DFT results

Within r²SCAN+rVV10, K₂SnSe₃ in P1̄, triclinic is found to have a K a-axis RMS displacement at 298 K of 0.185 Å, an rms displacement of K along the b axis at 298 K of 0.181 Å, an rms displacement of K along c at 298 K of 0.172 Å, a Sn a-axis RMS displacement at 298 K of 0.144 Å, an rms displacement of Sn along the b axis at 298 K of 0.139 Å and an rms displacement of Sn along c at 298 K of 0.147 Å.
Within r2SCAN meta-GGA, Ag₂Cu₂TiS₄ in I4̄2m, tetragonal is found to have a C11 of 103 GPa, a C12 of 40.8 GPa, a C13 of 50.4 GPa, a C33 of 92.3 GPa, a C44 of 15.8 GPa and a C66 of 33.5 GPa.